Computed values

Calculations on monoclinic lanthanum aluminum telluride LaAlTe2 (No. 6) with r2SCAN+rVV10 yield a ∂E_g/∂p of -15.7 meV/GPa, a calculated slope of E_g versus the natural logarithm of volume of 0.82 eV, a calculated dE_g^dir/d ln V of 1.82 eV and a bulk modulus of elasticity of 52.5 GPa.
With r²SCAN, we obtain for orthorhombic molybdenum chromium boride Mo3CrB4 (No. 44) a ρ × λ (worst axis) of 24.0 ×10⁻¹⁶ Ω m².
With r²SCAN, we obtain for trigonal Hf-Ta-Cr-Al compound HfTa2Cr8Al (No. 156) a per-atom electron population of the occupied Hf(5d) states of 3.1, a mean energy of the filled hafnium 5d states measured from the Fermi level of -2.11 eV, a per-atom electron population of the occupied Ta(5d) states of 3.9, a mean energy of the filled tantalum 5d states measured from the Fermi level of -2.14 eV, a per-atom electron population of the occupied Cr(3d) states of 5.2 and a mean energy of the filled chromium 3d states measured from the Fermi level of -1.86 eV.
With r²SCAN, we obtain for orthorhombic Ba-Rh-Pd-Pt compound Ba8RhPd2Pt (No. 65) an ω_p of 1.81 eV, an rms electron group velocity at E_F of 3.55 ×10⁵ m/s, an interconnect figure of merit ρλ of 56.1 ×10⁻¹⁶ Ω m², a minimum plasma frequency of 1.73 eV, a maximum plasma energy ħω_p of 1.89 eV and a best-axis ρλ of 50.5 ×10⁻¹⁶ Ω m².
Calculations on monoclinic sodium thulium bismuth sulfide Na3Tm2BiS6 (No. 12) with r²SCAN yield a principal EFG component V_zz at the Bi site of -3.99 ×10²¹ V/m², a Bi quadrupolar asymmetry parameter η_Q of 0.25, an unsigned quadrupole coupling constant (QCC) of Bi of 40.7 MHz and a highest ν_NQR(Bi) of 6.74 MHz.
With r²SCAN, we obtain for TbCoC2 (Amm2) (remark: metallic, and in good metals electrons carry most of the heat) an electron thermal conductivity k_e at room temperature (WF law) of 13 W/mK, a ratio of bulk to shear moduli (K/G) of 1.76, a longitudinal speed of sound of 6.18 km s⁻¹, a speed of sound (transverse waves) of 3.52 km s⁻¹, a mean sound speed of 3.91 km s⁻¹, a Debye temperature of 508 K and a κ_L,min of 1.4 W/mK.
Calculations on monoclinic ordered Na0.5Li0.5ZnF4 (No. 12) with r2SCAN shifted to the HSE06 gap yield a zero-frequency electronic refractive index of 1.89, an ε_inf of 3.57, a n at 589 nm of 2.42, a long-wavelength Δn of 0.689, a birefringence Δn at 589 nm of 1.397 and a direct absorption edge (α = 1 μm⁻¹) of 2.31 eV.
With r²SCAN, we obtain for rhombohedral Ba-Mg-In compound Ba2Mg12In5 (No. 166) an Im ε_inter at ħω = 0.5 eV of 136, an Im ε_inter at ħω = 0.75 eV of 91, an Im ε_inter at ħω = 1 eV of 65, an Im ε_inter at ħω = 1.25 eV of 43, an Im ε_inter at ħω = 1.5 eV of 34 and an Im ε_inter at ħω = 2 eV of 21.